First-principles data

* COOH* → CO* + OH* on the Si/Ti-terminated C54-TiSi₂(131) surface, indexed with a < b < c: r2SCAN+rVV10//rev-vdW-DF2 (remark: the same calculation in rev-vdW-DF2 missed its lab check) activation barrier from the adsorbed reactant 0.53 eV
* Si(100)-(2×1), with one H on each dimer atom, reaction Si-H* + Zr(MeCp)2Me(OMe) → Si-Zr(MeCp)2(OMe)* + CH4 (ligand exchange on a hydrogen-ended surface), 1.18 nm² cell: rev-vdW-DF2//r2SCAN+rVV10 (remark: not checked against measurements) adsorption energy before reaction (negative if bound) -0.68 eV, reaction energy (from the separated reactants to the separated products) -0.89 eV, reaction energy (from the separated reactants to the separated products, at the best site found) -1.40 eV, reaction energy (from the separated reactants to the adsorbed products, before desorption) -1.03 eV, desorption energy of the gaseous product 0.14 eV
* amorphous In-Ga oxide (In:Ga = 1:5), O atom (bonded to 1 In and 2 Ga; 3.86 Å from the defect) at interstitial H (charge -1; as H on metal; nearest metals In at 1.8 Å, In at 2.0 Å, Ga at 2.8 Å, Ga at 2.8 Å and In at 3.2 Å): r2SCAN (remark: not checked against measurements; a learned potential made the glass; usually not the lowest form at this charge; includes a lasting rearrangement of the glass; without the cell's charged background, about 0.2 eV higher per unit of positive charge; with the core hole its sign may differ) initial-state O 1s binding-energy shift (relative to its element's mean in the defect-free film) 0.79 eV, initial-state O 1s binding-energy shift (relative to the same atom without the defect) 0.24 eV
* AlN, Nᵢ–Zr_Al center, charge +1, spin 1/2, about C1 symmetry, nucleus: Al with 4 N at 1.86 to 1.91 Å, 2.42 Å from the atom with the most spin: HSE06 (remark: the isotropic part lacks core polarization) isotropic ²⁷Al hyperfine coupling a 37.3 MHz, axial ²⁷Al hyperfine coupling b (A∥ = a + 2b) 5.51 MHz
* added W atom in a-Al₃O₃N, charge 0, mean over cells' lowest sites: r2SCAN+rVV10 on r2SCAN geometries (remark: not checked against measurements; a learned potential made the glass) solution energy (against bulk W) 5.52 eV, solution energy (against a free W atom) -2.84 eV
* α-Ga₂O₃:Ce (R-3c) with 1.56% of Ga replaced by Ce (6.5 × 10^20 cm^-3), periodic array of neutral dopants, at the undoped r2SCAN lattice, no spin-orbit coupling: LAK on r2SCAN geometries (remark: not checked against measurements; dopant states pin the Fermi level, so the carrier count is an estimate) share of the conduction band edge on Ce 0.7 %, spin splitting of the conduction band edge (minority minus majority) 0.004 eV
* beta-Si3N4 (space group P63/m), Mg on Si's site next to Si on N's site, charge +1, on the N site with 3 Si at 1.73 Å, atom: Mg with 4 N at 2.05 to 2.52 Å and 2 Si at 2.50 to 2.51 Å, part of the defect: HSE06 ΔSCF on r2SCAN geometries (remark: such values missed their lab check, which had only other elements; the frozen core may make Mg's shifts 10 to 20% too large) core-level Mg 2p binding-energy shift (relative to Mg on Si's site at charge -2) 3.83 eV
* wurtzite GaN (space group P63mc), Mn on Ga's site next to interstitial F, charge 0, spin 3/2, about Cs symmetry, nucleus: Mn with 1 F at 1.82 Å and 4 N at 1.92 to 2.02 Å, part of the defect and with the most spin: HSE06 (remark: transition-metal guests' couplings missed their lab check; the orbital term is left out, and may be large) isotropic ⁵⁵Mn hyperfine coupling a -90.1 MHz, axial ⁵⁵Mn hyperfine coupling b (A∥ = a + 2b) 20.1 MHz
* BiSbTe3 (space group P2/m), Pt on Bi's site, an ordered alloy: r2SCAN+rVV10 with HSE06 band edges (remark: an unsure finite-size correction; a charge may not be stable; this method missed its lab check on levels) zero phonon line (hole capture at charge 0) 0.36 eV
* diffusion of Ru along the Σ3 (111) symmetric tilt grain boundary with a [1-10] tilt axis in bcc Mo: r2SCAN (remark: this method missed its lab check) energy of the substitutional Ru above the most stable state of Ru there 0.00 eV, energy of the Ru interstitial or interstitialcy above the most stable state of Ru there 0.73 eV
* added Rh atom in a-Zn₂SiO₄, charge +3, Fermi level at mid-gap, mean over cells' lowest sites: HSE06 on r2SCAN geometries (remark: not checked against measurements; a learned potential made the glass) solution energy (against a free Rh atom) -3.21 eV
* amorphous In-Ga-Zn-O (In:Ga:Zn = 1:4:1), O atom (neighbours Ga at 1.88 Å (which has 4 O), Ga at 1.93 Å (4 O), In at 2.31 Å (6 O); 2.22 Å from the defect) at an O vacancy (charge +2; the missing O was bonded to 1 Ga and 2 Zn; nearest metals Ga at 2.2 Å, Zn at 2.4 Å, Zn at 2.6 Å, Ga at 3.2 Å and Ga at 3.5 Å), 1 eV broadening, energy scale calibrated to ZnO's measured peak: r2SCAN with a full core hole (remark: not checked against measurements; a learned potential made the glass; includes a lasting rearrangement of the glass) peak cross-section of the O K-edge absorption (1st of 3 peaks) 1.04 Mb, peak cross-section of the O K-edge absorption (2nd of 3 peaks) 0.81 Mb, peak cross-section of the O K-edge absorption (3rd of 3 peaks) 0.73 Mb
* amorphous In-Zn oxide (In:Zn = 1:2), O atom (bonded to 1 In and 3 Zn; 3.38 Å from the defect) at an O vacancy holding one H (charge +1; as H on metal; the missing O was bonded to 4 Zn; nearest metals Zn at 1.9 Å, Zn at 1.9 Å, Zn at 2.4 Å, Zn at 3.1 Å and Zn at 3.2 Å): LAK on r2SCAN geometries (remark: such values missed their lab check; a learned potential made the glass) quadrupole coupling C_Q of ¹⁷O -3.27 MHz
* gaseous Si(NHSiMe3), name: (trimethylsilylamido)silicon: G0W0@ωB97X-D3(BJ)//ωB97X-D3(BJ) (remark: not checked against measurements) binding energy of occupied level 7 (counted from the highest, with levels of like energy grouped) 11.7 eV, binding energy of occupied level 8 (counted from the highest, with levels of like energy grouped) 13.1 eV, binding energy of occupied level 9 (counted from the highest, with levels of like energy grouped) 13.7 eV, binding energy of occupied level 10 (counted from the highest, with levels of like energy grouped) 14.0 eV, binding energy of occupied level 11 (counted from the highest, with levels of like energy grouped) 14.5 eV, binding energy of occupied level 12 (counted from the highest, with levels of like energy grouped) 14.8 eV
* atomic H adsorbed on Al-terminated θ-CuAl2(001) precovered with 1.1 iPr-amd per nm², 1.83 nm² cell, iPr-amd: N,N'-diisopropylacetamidinate: r2SCAN+rVV10//rev-vdW-DF2 (remark: the same calculation in rev-vdW-DF2 missed its lab check on clean surfaces) formation energy (against H2(g)) -0.18 eV
* free-standing (010) slab of polar orthorhombic (Pca21) HfO₂ with 6 cation layers, polar axis c, with 1 × (O replaced by 2 F) on each face per 26 Å² cell: r2SCAN+rVV10 (remark: not checked against measurements; the bare film is only metastable) energy change from the bare film (per O replaced by 2 F, taking up HF and giving off H2O, negative if favorable) -2.786 eV, change in ionisation energy from the bare film (from the bulk band edge, mean of both faces) 1.24 eV
* TiSi (space group Pnma), vacancy-mediated migration of K, on Si's site, paired with a vacancy of Si, axes b < c < a, rich limits set by the pure elements or spontaneous vacancies, ignoring other compounds: r2SCAN (remark: this method missed its lab check; an upper bound; diffusion in real samples may be far faster) activation energy of diffusion with equilibrium vacancies (Ti-rich) 1.96 eV, activation energy of diffusion with equilibrium vacancies (Si-rich) 3.57 eV
* A-La₂O₃, Al_La–Al_La center, charge +1, spin 1/2, about C1 symmetry, nucleus: O with 5 La at 2.74 to 2.81 Å and 6 O at 2.96 to 3.14 Å, with the most spin: HSE06 isotropic ¹⁷O hyperfine coupling a -39.8 MHz, axial ¹⁷O hyperfine coupling b (A∥ = a + 2b) -126 MHz, quadrupole coupling eQVzz/h of ¹⁷O -16.0 MHz, field-gradient asymmetry η 0.01, net spin on the atom (in its Voronoi cell) 0.895 electrons, net s spin on the atom (in its PAW sphere) 0.012 electrons
* aqueous Si–N hydrolysis of the SiF₃-N(SiH₃)₂ cluster model of SiN_x with water as the attacking species, 6 further explicit waters, in pure water, associative path: ωB97M-V/SMD//B3LYP-D4 (remark: this method missed its lab check; the change with temperature is unreliable; the vibrations don't confirm a saddle; ωB97M-V's Si-N barriers are far below those from measured etch rates) Gibbs energy barrier at 80 °C (largest rise from the reactants or any minimum reached first) 43.0 kJ/mol, log10 of the Eyring rate per bond in s⁻¹ (80 °C, in pure water) 6.5, Gibbs energy barrier at 160 °C (largest rise from the reactants or any minimum reached first) 56.9 kJ/mol, log10 of the Eyring rate per bond in s⁻¹ (160 °C, in pure water) 6.1
* gas-phase reaction Al(N(CH₃)₂)3 + F → Al(CH₃NCH₂)(N(CH₃)₂)2 + HF: PW6B95-D3(BJ)//ωB97X-D3(BJ) reaction enthalpy at 298 K -186.9 kJ/mol
* C diffusion along the coincidence interface of Rh(111) with N-terminated wurtzite AlN(000-1), matched at 4:3 surface cells, rotated by 30°, AlN strained by -0.1% and -0.1%: PBEsol (remark: the same calculation in r2SCAN missed its lab check; an idealized interface) segregation energy from its most stable site in bulk Rh (negative if bound) -0.28 eV
* NbSi₂ (space group P6₂22), free-standing [2-1-10] NW (diameter 1.08 nm), 30 atoms per repeat, as Nb10Si20, 300 K, current along the wire: PBEsol on rescaled r2SCAN geometries (remark: not checked against measurements; partly reconstructed from the ideal cut; functionals differ widely on its moments; its moments gain little, and may vanish with more k-points; very sensitive to the Fermi level) ballistic conductance 2.01 G₀, ballistic conductance per cross-sectional area 0.171 ×10¹⁵ S/m², ratio to the bulk's ballistic conductance per area 0.476, ratio to the bulk's conductivity (at the same constant relaxation time) 0.210
* rhombohedral Sb₂Te₃, Re_Sb defect: r2SCAN+rVV10 with HSE06 band edges (remark: an unsure finite-size correction; a lower state may be missing; a charge may not be stable; such peaks were too low in GaN; this method missed its lab check on levels) emission peak if radiative (hole capture at charge 0) 0.20 eV
* Ga dangling bond back-bonded to three As atoms near the Al₂O₃/In₀.₅Ga₀.₅As(110) interface, 1.2 Å into the In0.5Ga0.5As from interface 1, the upper (110) face of In0.5Ga0.5As against Al2O3, total charge 0, reaction: Ga-H + HF → Ga-F + H2: r2SCAN (remark: one path at one site in one model; the start was held apart, and is no minimum; a doubtful saddle; no saddle lies above both ends; only H's modes are counted; not checked against measurements) zero-point correction to the forward barrier (with hydrogen) 0.000 eV, zero-point correction to the forward barrier (with deuterium) 0.000 eV, zero-point correction to the reverse barrier (with hydrogen) 0.022 eV, zero-point correction to the reverse barrier (with deuterium) 0.015 eV, zero-point correction to the reaction energy (with hydrogen) -0.022 eV, zero-point correction to the reaction energy (with deuterium) -0.015 eV
* MgO (space group Fm-3m), O PKA, bonded to 6 Mg, 184-atom cell at 0 K, kicked about 3° off [211], 33° from pointing at a bonded neighbour, on a line that passes 1.1 Å from the Mg atom 1.8 Å ahead, one trajectory after a recoil of 42.8 eV: RPBE on r2SCAN geometries (remark: not checked against measurements) potential energy over the perfect crystal's (at the trajectory's highest frame) 33.50 eV
* monoclinic Ga₂O₃, Cᵢ defect, charge +4, no free-carrier scattering, 1e20 defects/cm³, axes b < c < a: HSE06 (partly with r2SCAN force constants) + T-matrix and Boltzmann transport (remark: the same calculation in r2SCAN missed its lab check on dopants that give free carriers; the defect's scattering is probably a little low; rough, as a distortion around the defect is nearly unstable) lattice thermal conductivity at 300 K (along a) 6.82 W/(m K), lattice thermal conductivity at 300 K (along b) 9.95 W/(m K), lattice thermal conductivity at 300 K (perpendicular to a and b) 9.13 W/(m K)
* rutile (TiO₂), Co_Ti defect, net spin 2 μB at charge +1 and 1 μB at charge 0: DD-r2SCAN (remark: one charge is never the lowest (negative U); the same atoms are lower as another defect; depends on the cell's size; such values missed their lab check) effective phonon energy (charge +1, along the +1/0 configuration coordinate) 25 meV, relaxation energy (charge 0, from the geometry of charge +1) 1.14 eV, Huang Rhys factor (charge 0, from the geometry of charge +1) 39, effective phonon energy (charge 0, along the +1/0 configuration coordinate) 24 meV, emission width at 0 K (electron capture at charge +1) 0.46 eV
* Cl diffusion along the Σ9 (221)[1-10] symmetric tilt grain boundary in fcc Ir: RPBE (remark: the same calculation in r2SCAN missed its lab check) activation energy including any defect formation (along [1-10]) 2.15 eV, activation energy including any defect formation (along [11-4]) 2.55 eV, activation energy in the easiest direction minus the bulk's -0.83 eV, activation energy in the easiest direction minus the bulk's, plus the segregation energy -2.43 eV
* CoCl₂* → CoCl* + Cl* on the Si-terminated CoSi₂(111) surface with 5.4 CH₃/nm² preadsorbed, 1.12 nm² cell: rev-vdW-DF2 (remark: this method puts whole depositions too far uphill; the surface itself rearranges; the layer rearranges into a lower form than its reference) reaction energy (each species adsorbed separately) -0.39 eV
* neighbouring Nb_W + F_Se defect pair in a free-standing 2H-WSe₂ monolayer: rev-vdW-DF2 (remark: not checked against measurements) binding energy (positive if they attract) (between neutral defects) 1.55 eV
* extra Mo atom in low-density amorphous SiO₂, mean over cells' lowest sites: DD-PBE0 on r2SCAN geometries (remark: not checked against measurements; the glass is a bond-switching model) transition level above valence band (+2/+1) 5.33 eV, transition level above valence band (+1/0) 7.13 eV
* (100)-oriented HfF₄ surface, ligand transfer F* + Sn(acac)2 → acac* + SnF(acac), which hands acac to a top Hf atom (originally bonded to 6 F), 1.52 nm² cell: r2SCAN+rVV10 (remark: this method missed its lab check on barriers; a lower path may exist; no saddle was found) activation barrier (from the adsorbed state) 0.64 eV